First-principles data

## amorphous SiO2 with 1.4 free OH per nm², ligand transfer O* + SOBr2 → O-SOBr* + Br*, which hands Br to a top Si atom (originally bonded to 4 O), 1.45 nm² cell
transition-state theory on ωB97M-V//r2SCAN+rVV10 results
remark: not checked against measurements; a lower path may exist; one patch of a glass that a learned potential made; the barrier may be largely the molecule's release from another site; the site is in a strained three-membered ring; the surface is metastable, as it has a lower form
log10 of the gas-surface reaction rate per open site in s⁻¹ at 1 Torr and 150 °C, gas phase as the initial state: -14.8
log10 of the gas-surface reaction rate per open site in s⁻¹ at 1 Torr and 250 °C, gas phase as the initial state: -12.0
log10 of the gas-surface reaction rate per open site in s⁻¹ at 1 Torr and 350 °C, gas phase as the initial state: -10.1
log10(k/s⁻¹) from the adsorbed state at 150 °C: -11.8
log10(k/s⁻¹) from the adsorbed state at 250 °C: -7.0
log10(k/s⁻¹) from the adsorbed state at 350 °C: -3.8